First-principles data

- Ti2PtAgAl2 [No. 187]: HSE06 hybrid DFT calculated electronic band gap 0.00 eV
- Ti6Al2O [No. 164], (0001)-oriented surface, slab thickness = 4.6 Å: GAM calculated electronic band gap 0.00 eV
- La2Pd3Zn6 [No. 189], (10-10)-oriented surface, slab thickness = 19.8 Å: HISS calculated electronic band gap 0.00 eV
- TiNi2CuAl2 [No. 38], (010)-oriented surface, slab thickness = 8.5 Å: DFT (PBEsol) calculated electronic band gap 0.00 eV
- Hf3Ru4In [No. 12]: HSE06 hybrid DFT calculated electronic band gap 0.00 eV
- V4MoIr5 [No. 123], (101)-oriented surface, slab thickness = 10.8 Å: r2SCAN+SOC calculated electronic band gap 0.00 eV
- Hf6FeNi [No. 139], (100)-oriented surface, slab thickness = 4.5 Å: HSE06 hybrid DFT calculated electronic band gap 0.00 eV
- Ca4PbTe5 [No. 139]: HISS calculated electronic band gap 1.87 eV
- WTiO4 [I41md], (110) surface, 11.9 Å film: HSE12 calculated electronic band gap 0.00 eV
- CaScSe2 [R-3m]: HSE06 hybrid DFT calculated electronic band gap 0.00 eV
- Y2Rh2Zn [Immm], (010) surface, 5.8 Å film: HSE03 calculated electronic band gap 0.00 eV
- IrAuSn4, (101)-oriented film, thickness ≈ 11 Å, indexed as {111} in the underlying cubic cell, In substituted for the outermost Sn: HSE06 hybrid DFT calculated electronic band gap 0.00 eV